| Crystal | System | Functional | Remark | Result |
|---|---|---|---|---|
| Ni substituting for Si at the coincidence interface of Si-terminated NiSi2(111) with Ti-terminated TiN(111) | substituting on the most open Si site, one antisite atom per 0.88 nm², matched at 7:12 surface cells, rotated by 10.9°, TiN strained by -2.8% and -2.8% | DFT-r2SCAN | not checked against measurements; an idealized interface, with no sites tried inside the TiN | energy change on moving the solute from a substitutional site in bulk NiSi₂ to the segregation site 2.19 eV |
| Sb substituting for Si at the metastable form of the coincidence interface of Si-terminated NiSi2(111) with O-terminated α-quartz SiO2(0001) | solute substitution for Si at a distance of 0.7 Å from the interface plane, one solute per 0.88 nm², 7:4 surface-cell coincidence, 19.1° rotation, strain on SiO₂ 2.4% and 2.4% | DFT-r2SCAN | not checked against measurements; an idealized interface, with no sites tried inside the SiO2; the partner has distorted; the clean interface may be only metastable | energy change on moving the solute from a substitutional site in bulk NiSi₂ to the segregation site -1.49 eV |
| As substituting for Si at the Σ3 (111)[1-10] symmetric tilt grain boundary in fluorite NiSi2 | one solute atom per 0.88 nm² | DFT-PBEsol | not checked against measurements | solute binding energy at the most stable site relative to a substitutional site in bulk NiSi₂, negative if bound -0.93 eV |
| S_Si at the NiSi₂(111)/3C-SiC(111) coincidence interface with Si termination on both sides | 1 solute per 1.13 nm², 9:13 surface unit cell match, twist angle 13.9°, SiC strain 2.9% and 2.9% | DFT-r2SCAN | not checked against measurements; an idealized interface, with no sites tried inside the SiC | solute binding energy at the most stable site relative to a substitutional site in bulk NiSi₂, negative if bound -1.33 eV |